Simulation summary

We ran SCAN on Cs$_3$TeO$_4$F [I4/mcm, No. 140] (remark: doubtful: it includes the strain energy of another functional's geometry) and found that its formation energy is -1.88 eV per atom.
We ran PET-OMAD-S (machine-learned potential) on ordered Mg$_{0.5}$Hg$_{0.5}$PbP$_2$ [I-4, No. 82] and found that its formation energy is 0.10 eV per atom.
When Sc2Fe2CSn2 [C2/m] (spins ferromagnetic) is calculated with r2SCAN, the formation energy is -0.38 eV per atom.
We ran PBEsol on Rh$_5$AgP [P4/mmm, No. 123] and found that its formation energy is -0.09 eV per atom.
We ran r2SCAN on CuC$_2$N$_3$ [Cmcm, No. 63] (remark: doubtful: it includes the strain energy of another functional's geometry) and found that its formation energy is 0.31 eV per atom.
We ran r²SCAN+rVV10 on Re₂Se₃Te [P3m1, No. 156] and found that its formation energy is -0.04 eV per atom.
When BaCa$_2$Ag$_3$O$_6$ [C2/m, No. 12] is calculated with MACE-MPA-0 (machine-learned potential), the formation energy is -1.55 eV per atom.
When Sn$_3$Zn$_3$Se$_4$Te$_2$ [P3m1, No. 156] is calculated with LDA, the formation energy is -0.22 eV per atom.